| formula | symmetry | method | result |
|---|---|---|---|
| Nb5VRu4 | C2/m | r²SCAN | bare plasma frequency ωpl 3.51 eV; rms Fermi velocity ⟨v_F²⟩^(1/2) 3.36 ×10⁵ m/s; ρ·λ 15.0 ×10⁻¹⁶ Ω m²; minimum unscreened plasma frequency 2.46 eV; maximum plasma energy ħω_p 4.79 eV; resistivity–mean free path product along the best axis 7.88 ×10⁻¹⁶ Ω m² |
| AlZnNi3La | P2/m | r²SCAN | C_abs/V of a small sphere in water (400–700 nm) 21 μm²/μm³; C_abs/V of a small sphere in water (700–1350 nm) 5.3 μm²/μm³ |
| Co2ErGe2 | I4/mmm | r²SCAN | Er 5d projected DOS at the Fermi level (states/eV per Er atom) 0.46; Co 3d projected DOS at the Fermi level (states/eV per Co atom) 0.66; Ge 4s projected DOS at the Fermi level (states/eV per Ge atom) 0.025; Ge 4p projected DOS at the Fermi level (states/eV per Ge atom) 0.19 |
| CuIr3Y4 | P4/mmm | r²SCAN | bare plasma frequency ωpl 4.68 eV; rms Fermi velocity ⟨v_F²⟩^(1/2) 5.89 ×10⁵ m/s; ρ·λ 14.4 ×10⁻¹⁶ Ω m²; minimum unscreened plasma frequency 4.51 eV; maximum plasma energy ħω_p 4.77 eV; resistivity–mean free path product along the best axis 13.7 ×10⁻¹⁶ Ω m² |
| InScY | P63/mmc | r²SCAN | magnetic moment at the Y site 0.28 Bohr magnetons; magnetic moment at the Sc site 0.28 Bohr magnetons; magnetic moment at the In site -0.05 Bohr magnetons |
| Ga2Pt3Pd3 | Pmmm | r²SCAN | bare plasma frequency ωpl 4.43 eV; rms Fermi velocity ⟨v_F²⟩^(1/2) 3.51 ×10⁵ m/s; ρ·λ 9.65 ×10⁻¹⁶ Ω m²; minimum unscreened plasma frequency 4.31 eV; maximum plasma energy ħω_p 4.50 eV; resistivity–mean free path product along the best axis 9.36 ×10⁻¹⁶ Ω m² |
| SnInPdRh | F-43m | r²SCAN | atomic volume 17.2 A^3/atom |
| Cu3Er2CsS5 | Cmcm | r²SCAN | dNN(Cu–S) 2.23 Å; dNN(Er–S) 2.68 Å; dNN(Cs–S) 3.38 Å |
| Ti3Ac2K2O10 | I4/mmm | r²SCAN | calculated band gap Eg 2.46 eV |
| Au2SnGe | R-3m | r²SCAN | elastic constant C11 112 GPa; elastic constant C12 72.6 GPa; elastic constant C13 87.0 GPa; elastic constant C33 86.6 GPa; elastic constant C44 28.9 GPa; elastic constant C14 23.9 GPa |
| PuCaLi2F8 | I-4 | r2SCAN shifted to the HSE06 gap | refractive index at 589 nm (E ⊥ c) 1.53; index of refraction along c at a wavelength of 589 nm 1.55 |
| C20H14SSe | P-1 | r2SCAN+rVV10 | atomic volume 10.2 A^3/atom |
| antiperovskite SnSr3O | Pm-3m | r2SCAN+rVV10 | imaginary part of the interband dielectric function at 3 eV 11; imaginary part of the interband dielectric function at 5 eV 5.8 |
| TlCs6Te4 | P63mc | r2SCAN+rVV10 | average QTAIM atomic volume of Cs 40.4 Å^3; average QTAIM atomic volume of Tl 32.0 Å^3; average QTAIM atomic volume of Te 58.1 Å^3 |
| ZnAgMgLa | F-43m | r²SCAN | ħω_p (intraband, unscreened) 3.74 eV; lowest plasmon energy 3.78 eV; optical transparency window width ΔE above the plasmon 0.00 eV; LSPR quality factor −ε′/ε″ (λ = 633 nm) 0.65; absorptance averaged over the solar spectrum in the opaque limit 40 %; visible transmittance T_vis at a film thickness of 10 nm 34 % |
| Ni3Mn | Cmmm | r²SCAN | N(EF) 0.68 per eV per atom |